two-atom system of uncharged Ga and W in free space, lowest electronic state found, head-on collision, by centre-of-mass energy
functional: scalar-relativistic Hartree-Fock
remark: not checked against measurements
r_min at 300 eV: 0.884 Å
r_min at 1000 eV: 0.660 Å
r_min at 3000 eV: 0.4852 Å